First-principles data

compound  space group  method  colour CIELAB (L*)  colour CIELAB (a*)  colour CIELAB (b*)  colour CIELAB (C*)
ScZrCoRh  F-43m  r²SCAN  75  2  4  5
ScCuAl4  Cmcm  r²SCAN  83  -1  -2  2